crystal  case  method  remark  PL FWHM (300 K, hole capture, initial charge +4) [eV]
anatase (TiO₂)  B at the O position (BO)  DD-RSH-CAM  an unsure finite-size correction  0.74